First-principles data

the reaction Ir(PF3)* → Ir* + PF3* on Ir(111) was studied in rev-vdW-DF2, where its Ir-P distance in the transition state (breaking bond) equals 2.77 Å, its magnitude of the transition state's imaginary frequency (rigid slab) equals 84 cm-1, its net Bader charge on the adsorbate in the transition state equals 0.01 e and its zero-point correction to the forward barrier equals -0.01 eV.